Within PBEsol, trigonal TiSiC$_2$ in P3m1, no. 156 is found to have a heat of formation of -0.11 eV atom⁻¹.

Within PET-OMat-S (machine-learned potential), monoclinic manganese copper boride MnCuB$_8$ in C2/m, no. 12 is found to have a heat of formation of 0.15 eV atom⁻¹.